Computed values

With DFT-PBEsol, we obtain for the band of the rock of CH3 bonded to S (2 modes per cell) at the reacting site after the step OH* + MeSO3H → O3SMe* + H2O on HfO₂(1̄11) (monoclinic, hydroxylated, terminal OH 2.3/nm², bridging OH 2.3/nm²) (cell covering 1.3 square nanometres) (remark: not checked against measurements; the product may have lower forms) an IR band intensity per simulation cell (electric field along the surface normal) of 2.4 km/mol.